Simulation summary

rev-vdW-DF2 predicts that the reaction Al(CH3CH(CH2)CH3)(CH3O)* → Al(CH3O)* + CH3CH(CH2)CH3* on Al-terminated D023-ZrAl3(110) has an aluminum-carbon distance in the activated complex (bond being broken) of 2.54 Å, a transition-state imaginary-mode wavenumber with immobile slab atoms, sign dropped of 40 1/cm, a q_ads(TS), net Bader charge of -0.76 e and a ΔE_ZPE‡ for the forward reaction of -0.04 eV.